Computed values

Crystal & Symmetry & System & Theory & Calculated bandgap [eV] \\
\hline
PbTe2 & Pnnm & (001) surface, 7.1 Å film & r²SCAN & 0.00 \\
CoMg3In & P4/mmm, no. 123 & - & HSE06 & 0.00 \\
Pb4CdS2Se3 & Cm, no. 8 & - & M06 & 1.42 \\
(10-10)-oriented LaScNi2Ga2 surface & P-3m1, no. 164 & 14.7 Å slab & r²SCAN & 0.00 \\